First-principles data

When the reaction C=C + HCl → C(Cl)-CH of one molecule with one C=C bond in hydrogenated amorphous carbon (a-C:H, 36 at.% H, C96H54 cell) (at one 1.36 Å bond picked as typical, with the attacked C bonded to 3 C, and the double bond's other C to 3 C at angles of 117° and 117° to the bond, in the product) is calculated with r2SCAN+rVV10 (remark: the glass is a bond-switching model), the distance from the attacked C to the double bond's other C is 1.56 Å, the separation between the C under attack and the incoming molecule's Cl is 1.81 Å, the distance d(Cl–H) between the molecule's Cl and the H being transferred is 2.29 Å and the distance from the double bond's other C to the transferred H is 1.09 Å.